| Formula | Symmetry | System | Functional | Remark | Result |
|---|---|---|---|---|---|
| ZnBeS₂ | I4̄2d | carriers: both | a thermal average over PBEsol's bands (fitted to HSE06's) | - | electron conductivity effective mass (HSE06) 0.396 mₑ |
| Zn₂AsN₃ | Cmc2₁ | carriers: electrons | a thermal average over PBEsol's bands (fitted to HSE06's) | - | electron conductivity effective mass (HSE06) 0.235 mₑ |
| GeBr4 | P21/c | - | a thermal average over PBEsol's bands (fitted to HSE06's, with spin-orbit coupling) | not converged | electron conductivity effective mass (HSE06) 1.798 mₑ |
| BaZn₂P₂ | P3̄m1 | carriers: electrons | a thermal average over PBEsol's bands (fitted to HSE06's) | - | electron conductivity effective mass (HSE06) 0.455 mₑ |
| NaHoS₂ | R3̄m | carriers: electrons | a thermal average over PBEsol's bands (fitted to HSE06's) | - | electron conductivity effective mass (HSE06) 0.516 mₑ |
| α-PbO2-type TiO₂ | - | carriers: both | a thermal average over PBEsol's bands (fitted to HSE06's) | - | electron conductivity effective mass (HSE06) 2.713 mₑ; hole conductivity effective mass (HSE06 bands) 1.069 mₑ |
| PdO₂ | Fd3̄m | carriers: electrons | a thermal average over PBEsol's bands (fitted to HSE06's) | - | electron conductivity effective mass (HSE06) 1.106 mₑ |
| alpha-SnS | Pnma | carriers: electrons | a thermal average over PBEsol's bands (fitted to HSE06's, with spin-orbit coupling) | - | electron conductivity effective mass (HSE06) 0.285 mₑ |